DFT results

PBE run on NbVF6 (space group No. 87) finished: energy of formation = -2.82 eV per atom
r2SCAN run on La2Rh3Sn5 (space group No. 72) finished: energy of formation = -0.79 eV per atom
r²SCAN+U run on Ba3SrCo4O12 (space group No. 25) finished: mass that the first step gives off as O2 = 1.7 %
r²SCAN+U run on CdMn2O4 (cadmium manganite) (space group No. 88) finished: volume = 12.0 Å³ per atom
HSE06 run on Cs2RbInBr6 (space group No. 225) finished: calculated band gap = 3.92 eV
PET-OMat run on Nd2Si2O7 (neodymium pyrosilicate) (space group No. 12) finished: rise of pressure for each kelvin at fixed volume and 300 K by a learned potential = 0.61 MPa/K
r²SCAN+rVV10 run on LiInSi2Se6 (space group No. 9) finished: volume = 26.3 Å³ per atom
DD-RSH-CAM with spin-orbit coupling run on cubic strontium difluoride (space group No. 225) finished: calculated excess of the least direct gap over the band gap by DD-RSH-CAM = 0.03 eV